Simulation summary

HISS gives a near-interface Si dangling bond (three Si–C back bonds) in polar-face 4H-SiC/SiO2 after Br addition (0.8 Å into the 4H-SiC from interface 1, the Si face, (0001), of 4H-SiC against SiO2) (remark: one site in one model; the site was built around H, so may be tight; a lower structure may be missing; its depth differs with its charge; not checked against measurements) a binding energy with respect to atomic Br (positive = exothermic binding), q = 0 → 0 of 1.81 eV, an energy released on capture of an isolated bromine atom from vacuum (E_F − E_V = 0 in 4H-SiC) of -0.19 eV, an energy cost of removing the bound Br as a free atom with E_F at mid-gap of 4H-SiC of 1.65 eV and an energy gain on capture of a neutral Br atom from vacuum (Fermi level at the 4H-SiC conduction-band minimum, positive if exothermic) of 1.67 eV.